DFT results

[r2SCAN] Rh₅WV₂ [Pbam]: nearest-neighbour V–Rh distance = 2.65 angstrom, nearest-neighbour W–Rh distance = 2.66 angstrom